First-principles data

HSE run on Ga₃In₂P₃As₂ (R3m, no. 160), (112̄0) in-plane biaxial strain of +1.5% finished: computed band gap = 0.69 eV